First-principles data

Crystal & Symmetry & System & Method & Remark & Compressive true stress σ$_{true}$ at 0.8% compressive strain [GPa] & Compressive true stress σ$_{true}$ at 2% compressive strain [GPa] & Compressive true stress σ$_{true}$ at 4% compressive strain [GPa] & Compressive true stress σ$_{true}$ at 6% compressive strain [GPa] & Compressive true stress σ$_{true}$ at 8% compressive strain [GPa] & Compressive true stress σ$_{true}$ at 10% compressive strain [GPa] \\
\hline
cubic niobium mononitride & Fm$\bar{3}$m & compressed along the [111] axis, cell otherwise free to relax & r²SCAN & in r2SCAN the structure is unstable, or nearly so, even before it's strained & 1.48 & 4.03 & 9.66 & 16.1 & 21.9 & 27.3 \\
cubic indium(III) arsenide & F$\bar{4}$3m & compressed along the [111] axis, cell otherwise free to relax & GGA-PBEsol & - & 0.71 & 1.77 & 3.52 & 5.17 & 6.66 & 8.03 \\